Formula, Symmetry, Method, Result
AgBI₄, "Cmcm, orthorhombic", r2SCAN, E_f -0.09 eV atom⁻¹
Mg11Mn7V6O24, P-4m2, r2SCAN+U, net magnetization 0.35 μB per atom
Sr₂ScRuO₆, "P2₁/c, monoclinic", r2SCAN, G 76 GPa; modulus of elasticity in tension 197 GPa
AgAuO·H2O, P1, r2SCAN+rVV10, E_f -0.59 eV atom⁻¹